1. Ba₃RuFeO₆ in R3̄c: PBE+U V/N 15.7 Å^3/atom
2. GaAl4P4As in R3m, at 8 GPa: r2SCAN+D4 V/N 19.2 Å^3/atom
3. Sc3B2N5 in I4/mmm: PET-OMAD-S (machine-learned potential) V/N 9.9 Å^3/atom
4. ordered Ga₀.₅Al₀.₅P in Pmn2₁, -3% (001) biaxial strain: GFN1-xTB (tight binding) strain energy 13.77 meV per atom, mean in-plane stress σ∥ (positive = tensile) -3.500 GPa
5. TiSiC₂ in P3m1, uniaxial [0001] strain of +0.5%: PET-MAD-S 1.6 (machine-learned potential) (remark: without LO-TO splitting) highest optical phonon frequency at Γ 787 cm⁻¹
6. BaSrTi2O6 in R3m, +2% biaxial strain in the (0001) plane: rigid-ion Morse (force field) (remark: doubtful) strain energy 11.23 meV per atom, mean in-plane stress σ∥ (positive = tensile) 6.947 GPa
7. In3Ga3WO12 in R3, +2% biaxial strain in the (0001) plane, other dimensions held: GGA-PBE mean NN distance 1.983 Å, distance from indium to the closest atom in its first coordination shell 2.126 Å, maximum first-shell bond length around indium 2.558 Å
8. HfMoTiN₃ in Imm2: r²SCAN mean density of states in a window of roughly ±0.2 eV centred on EF 0.373 states/eV per atom